DFT results

2H-AlN, Cr_Al, charge +1, spin 1, about C3v symmetry, nucleus: Al with 4 N at 1.88 to 1.93 Å, 3.11 Å from the atom with the most spin, mean of 3 alike; DFT-HSE06 (remark: the isotropic part lacks core polarization); a_iso(²⁷Al): 5.49 MHz; ²⁷Al dipolar hyperfine coupling b (A∥ = a_iso + 2b): 0.90 MHz
alpha-Al2O3 [R-3c], Ge on Al's site next to Hf on Al's site, charge +1, spin 1/2, about C3 symmetry, nucleus: Al with 6 O at 1.81 to 2.03 Å, 3.77 Å from the atom with the most spin, mean of 3 alike; PBEsol on HSE06 geometries (remark: this charge is never the stable one; the isotropic part lacks core polarization); a_iso(²⁷Al): 9.57 MHz; ²⁷Al dipolar hyperfine coupling b (A∥ = a_iso + 2b): 0.91 MHz